First-principles data

crystal	system	functional	remark	result
gaseous TiH3	name: titanium trihydride	binary-encounter-Bethe (BEB) theory on Hartree-Fock orbitals with an ωB97M-V threshold	not checked against measurements	Maxwellian electron-impact ionization rate coefficient at Te = 2 eV 2.4e-16 m³/s; Maxwellian electron-impact ionization rate coefficient at Te = 3 eV 1.8e-15 m³/s; Maxwellian electron-impact ionization rate coefficient at Te = 5 eV 1e-14 m³/s; Maxwellian electron-impact ionization rate coefficient at Te = 10 eV 4.7e-14 m³/s
gaseous GeCl(NH2)3	name: triaminochlorogermane	binary-encounter-Bethe (BEB) theory on G0W0 levels//ωB97X-D3(BJ)	not checked against measurements	Maxwellian electron-impact ionization rate coefficient at Te = 2 eV 3.5e-16 m³/s; Maxwellian electron-impact ionization rate coefficient at Te = 3 eV 3e-15 m³/s; Maxwellian electron-impact ionization rate coefficient at Te = 5 eV 2e-14 m³/s; Maxwellian electron-impact ionization rate coefficient at Te = 10 eV 1e-13 m³/s
gaseous TeBr(NH2)	name: amidobromotellurium	binary-encounter-Bethe (BEB) theory on G0W0 levels//ωB97X-D3(BJ)	not checked against measurements	Maxwellian electron-impact ionization rate coefficient at Te = 2 eV 8e-16 m³/s; Maxwellian electron-impact ionization rate coefficient at Te = 3 eV 5.1e-15 m³/s; Maxwellian electron-impact ionization rate coefficient at Te = 5 eV 2.6e-14 m³/s; Maxwellian electron-impact ionization rate coefficient at Te = 10 eV 1.1e-13 m³/s
gaseous SOF2	name: thionyl fluoride	binary-encounter-Bethe (BEB) theory on G0W0 levels//ωB97X-D3(BJ)	not checked against measurements	Maxwellian electron-impact ionization rate coefficient at Te = 2 eV 2.7e-17 m³/s; Maxwellian electron-impact ionization rate coefficient at Te = 3 eV 3.7e-16 m³/s; Maxwellian electron-impact ionization rate coefficient at Te = 5 eV 3.8e-15 m³/s; Maxwellian electron-impact ionization rate coefficient at Te = 10 eV 2.8e-14 m³/s
gaseous MgCp(NHtBu)	name: (tert-butylamido)(cyclopentadienyl)magnesium	binary-encounter-Bethe (BEB) theory on G0W0 levels//ωB97X-D3(BJ)	not checked against measurements	Maxwellian electron-impact ionization rate coefficient at Te = 2 eV 1.3e-15 m³/s; Maxwellian electron-impact ionization rate coefficient at Te = 3 eV 8.2e-15 m³/s; Maxwellian electron-impact ionization rate coefficient at Te = 5 eV 4.6e-14 m³/s; Maxwellian electron-impact ionization rate coefficient at Te = 10 eV 2.2e-13 m³/s
gaseous OsO2Cl	name: chlorodioxoosmium	binary-encounter-Bethe (BEB) theory on G0W0 levels//ωB97X-D3(BJ)	not checked against measurements	Maxwellian electron-impact ionization rate coefficient at Te = 2 eV 1.7e-16 m³/s; Maxwellian electron-impact ionization rate coefficient at Te = 3 eV 1.6e-15 m³/s; Maxwellian electron-impact ionization rate coefficient at Te = 5 eV 1.2e-14 m³/s; Maxwellian electron-impact ionization rate coefficient at Te = 10 eV 6.8e-14 m³/s
gaseous AsH(OMe)	name: hydrido(methoxo)arsenic	binary-encounter-Bethe (BEB) theory on G0W0 levels//ωB97X-D3(BJ)	not checked against measurements	Maxwellian electron-impact ionization rate coefficient at Te = 2 eV 3.6e-16 m³/s; Maxwellian electron-impact ionization rate coefficient at Te = 3 eV 2.5e-15 m³/s; Maxwellian electron-impact ionization rate coefficient at Te = 5 eV 1.4e-14 m³/s; Maxwellian electron-impact ionization rate coefficient at Te = 10 eV 6.8e-14 m³/s
gaseous Nb(O)Et3	name: triethyloxoniobium	binary-encounter-Bethe (BEB) theory on G0W0 levels//ωB97X-D3(BJ)	not checked against measurements	Maxwellian electron-impact ionization rate coefficient at Te = 2 eV 6.5e-16 m³/s; Maxwellian electron-impact ionization rate coefficient at Te = 3 eV 5.3e-15 m³/s; Maxwellian electron-impact ionization rate coefficient at Te = 5 eV 3.4e-14 m³/s; Maxwellian electron-impact ionization rate coefficient at Te = 10 eV 1.8e-13 m³/s
gaseous SnOI	name: iodooxotin	binary-encounter-Bethe (BEB) theory on G0W0 levels//ωB97X-D3(BJ)	not checked against measurements	Maxwellian electron-impact ionization rate coefficient at Te = 2 eV 5.6e-16 m³/s; Maxwellian electron-impact ionization rate coefficient at Te = 3 eV 4e-15 m³/s; Maxwellian electron-impact ionization rate coefficient at Te = 5 eV 2.2e-14 m³/s; Maxwellian electron-impact ionization rate coefficient at Te = 10 eV 9.8e-14 m³/s
gaseous GaMe(hfac)	name: (hexafluoroacetylacetonato)(methyl)gallium	binary-encounter-Bethe (BEB) theory on G0W0 levels//ωB97X-D3(BJ)	not checked against measurements	Maxwellian electron-impact ionization rate coefficient at Te = 2 eV 4.2e-16 m³/s; Maxwellian electron-impact ionization rate coefficient at Te = 3 eV 3e-15 m³/s; Maxwellian electron-impact ionization rate coefficient at Te = 5 eV 2.1e-14 m³/s; Maxwellian electron-impact ionization rate coefficient at Te = 10 eV 1.2e-13 m³/s
gaseous Ta(OMe)3	name: trimethoxotantalum	binary-encounter-Bethe (BEB) theory on G0W0 levels//ωB97X-D3(BJ)	not checked against measurements	Maxwellian electron-impact ionization rate coefficient at Te = 2 eV 3.1e-15 m³/s; Maxwellian electron-impact ionization rate coefficient at Te = 3 eV 1.2e-14 m³/s; Maxwellian electron-impact ionization rate coefficient at Te = 5 eV 4.6e-14 m³/s; Maxwellian electron-impact ionization rate coefficient at Te = 10 eV 1.8e-13 m³/s
gaseous ScF2	name: scandium difluoride	binary-encounter-Bethe (BEB) theory on G0W0 levels//ωB97X-D3(BJ)	not checked against measurements	Maxwellian electron-impact ionization rate coefficient at Te = 2 eV 4.7e-16 m³/s; Maxwellian electron-impact ionization rate coefficient at Te = 3 eV 2.3e-15 m³/s; Maxwellian electron-impact ionization rate coefficient at Te = 5 eV 1e-14 m³/s; Maxwellian electron-impact ionization rate coefficient at Te = 10 eV 4.4e-14 m³/s
gaseous SeO2F2	name: difluorodioxoselenium	binary-encounter-Bethe (BEB) theory on G0W0 levels//ωB97X-D3(BJ)	not checked against measurements	Maxwellian electron-impact ionization rate coefficient at Te = 2 eV 3e-17 m³/s; Maxwellian electron-impact ionization rate coefficient at Te = 3 eV 4.4e-16 m³/s; Maxwellian electron-impact ionization rate coefficient at Te = 5 eV 4.6e-15 m³/s; Maxwellian electron-impact ionization rate coefficient at Te = 10 eV 3.5e-14 m³/s
gaseous SiEtCl2	name: dichloro(ethyl)silicon	binary-encounter-Bethe (BEB) theory on G0W0 levels//ωB97X-D3(BJ)	not checked against measurements	Maxwellian electron-impact ionization rate coefficient at Te = 2 eV 3.8e-16 m³/s; Maxwellian electron-impact ionization rate coefficient at Te = 3 eV 3.2e-15 m³/s; Maxwellian electron-impact ionization rate coefficient at Te = 5 eV 2.2e-14 m³/s; Maxwellian electron-impact ionization rate coefficient at Te = 10 eV 1.1e-13 m³/s
gaseous HfCl3(Me-amd)	name: trichloro(N,N'-dimethylacetamidinato)hafnium	binary-encounter-Bethe (BEB) theory on G0W0 levels//ωB97X-D3(BJ)	not checked against measurements	Maxwellian electron-impact ionization rate coefficient at Te = 2 eV 6.7e-16 m³/s; Maxwellian electron-impact ionization rate coefficient at Te = 3 eV 5.8e-15 m³/s; Maxwellian electron-impact ionization rate coefficient at Te = 5 eV 4e-14 m³/s; Maxwellian electron-impact ionization rate coefficient at Te = 10 eV 2.1e-13 m³/s
gaseous V(O)Me3	name: trimethyloxovanadium	binary-encounter-Bethe (BEB) theory on Hartree-Fock orbitals with an ωB97M-V threshold	not checked against measurements	Maxwellian electron-impact ionization rate coefficient at Te = 2 eV 2.2e-16 m³/s; Maxwellian electron-impact ionization rate coefficient at Te = 3 eV 2.1e-15 m³/s; Maxwellian electron-impact ionization rate coefficient at Te = 5 eV 1.5e-14 m³/s